Calculated properties

r²SCAN run on indium aluminum arsenide (InAl2As3) in Pmn2_1 finished: electron effective mass = 0.10 mₑ
r2SCAN-L run on Ga4Se3S in C2/m, sheet, 3 layers finished: electron effective mass = 0.21 mₑ
HLE17 run on CoTeBr in R3m finished: electron effective mass = 0.98 mₑ
HISS+SOC run on CaTlBr3 in P21/m, sheet, 1 layer (remark: doubtful) finished: electron effective mass = 1.20 mₑ
rVV10 run on BSe (boron monoselenide) in Fmm2, ultrathin sheet, 3 monolayers (remark: doubtful) finished: electron effective mass = 0.33 mₑ
TPSS run on magnesium niobium nitride (Mg2NbN3) in C2/c finished: electron effective mass = 0.61 mₑ
r²SCAN run on Al3Ga3PAs5 in R3 finished: electron effective mass = 0.11 mₑ
HSE run on Be2Mg4TeSe2S3 in Cm finished: electron effective mass = 0.27 mₑ
SOGGA run on Na5AuBrCl3 in Cm (remark: doubtful) finished: electron effective mass = 0.57 mₑ
HISS+SOC run on potassium rhodium selenide (KRhSe2) in P-3m1 finished: electron effective mass = 0.36 mₑ
HSE run on francium lithium arsenide (FrLi2As) in Pmmn finished: electron effective mass = 0.18 mₑ
r²SCAN run on copper cadmium iodide (Cu2CdI4) in Fmm2 finished: electron effective mass = 0.26 mₑ
BEEF-vdW run on ordered Zr0.5Ti0.5S2 in P2/m (remark: doubtful) finished: electron effective mass = 0.68 mₑ
r2SCAN+rVV10 run on K3ScH2F4 in C2/m (remark: doubtful) finished: electron effective mass = 6.93 mₑ
LDA run on Pb2TiSnO6 in I4mm finished: electron effective mass = 0.30 mₑ
r²SCAN run on Cs2KRbTe2Se4 in Cm finished: electron effective mass = 0.54 mₑ
HSE run on B8P6SbAs in Amm2 finished: electron effective mass = 0.29 mₑ
r²SCAN run on BaTaSbO6 in P312 finished: electron effective mass = 0.60 mₑ
GGA-PBEsol run on cubic cesium lead tribromide in Pm-3m finished: electron effective mass = 0.19 mₑ
r²SCAN run on Rb2PdF3Br in Amm2 (remark: doubtful) finished: electron effective mass = 1.56 mₑ
GGA-PBEsol run on ordered Mg0.375Zn0.625O in Pm finished: electron effective mass = 0.22 mₑ
r²SCAN run on lithium strontium tantalum oxide (LiSr4Ta3O12) in Im-3m finished: electron effective mass = 0.73 mₑ
mTASK run on In2Al2SSe3 in Pm finished: electron effective mass = 0.43 mₑ
r2SCAN+D3(BJ) run on InGaAl2S4Se2 in Cm finished: electron effective mass = 0.31 mₑ
GLLB-SC run on Sn3S4Se2 in C2/m (remark: doubtful) finished: electron effective mass = 0.43 mₑ
HISS run on CrPS3Te in C2/m, sheet, 1 layer finished: electron effective mass = 0.36 mₑ
rVV10 run on C3NH5Br in P-1, ultrathin sheet, 2 monolayers (remark: doubtful) finished: electron effective mass = 2.75 mₑ
r²SCAN run on ordered Sc2Te1.5Se1.5 in C2 (remark: doubtful) finished: electron effective mass = 1.03 mₑ
r²SCAN run on Ga3Al2BAs6 in Cm finished: electron effective mass = 0.11 mₑ
TASK run on Ba4LiCu2AgAs4 in Cm finished: electron effective mass = 0.25 mₑ
mBEEF run on HfSn2GeO8 in Immm finished: electron effective mass = 0.29 mₑ
GGA-PBEsol run on Na3SbO4 (sodium orthoantimonate) in P4_122 finished: electron effective mass = 0.37 mₑ